tetragonal CaScAu4 intermetallic (P4/mmm, #123) by DFT-r2SCAN → volume 19.7 Å³/atom
orthorhombic VMoP2 (vanadium molybdenum phosphide) (Imm2, #44) by DFT-r2SCAN → formation energy -0.79 eV/atom